{"compound": "A15 Nb₃Al", "method": "RPBE", "spin magnetic moment of Nb [μB]": 0.00}
{"compound": "NbFeSb half-Heusler", "method": "revPBE+D3", "spin magnetic moment of Nb [μB]": 0.00, "spin magnetic moment of Fe [μB]": 0.00}
{"compound": "cubic Laves phase NbCr₂", "method": "B3LYP", "spin magnetic moment of Nb [μB]": 0.00, "spin magnetic moment of Cr [μB]": 0.00}
{"compound": "C14 Laves phase NbFe2", "space_group": "P63/mmc", "method": "LAK", "spin magnetic moment of Nb [μB]": 0.18, "spin magnetic moment of Fe [μB]": 2.94}
{"compound": "C15 NbCo₂", "method": "PBE", "spin magnetic moment of Nb [μB]": 0.00, "spin magnetic moment of Co [μB]": 0.00}
{"compound": "NbCo₃", "space_group": "P6₃mc, no. 186", "method": "B3LYP", "spin magnetic moment of Nb [μB]": 0.52, "spin magnetic moment of Co [μB]": 1.99}
{"compound": "GaNb₄S₈", "space_group": "F4̄3m, no. 216", "method": "r2SCAN+D3", "spin magnetic moment of Nb [μB]": 0.00}
{"compound": "NbMn2", "space_group": "P63/mmc", "method": "rev-vdW-DF2", "spin magnetic moment of Nb [μB]": 0.01, "spin magnetic moment of Mn [μB]": 0.65}
{"compound": "Nb₃Au", "space_group": "Pm3̄n, no. 223", "method": "SCAN", "spin magnetic moment of Nb [μB]": 0.13}